dissociation of adsorbed SiF3I into SiF2I* and F* on Si-terminated TaSi2(10-12) by RPBE//rev-vdW-DF2 (remark: not checked against measurements) → reaction energy (each species adsorbed separately) -0.26 eV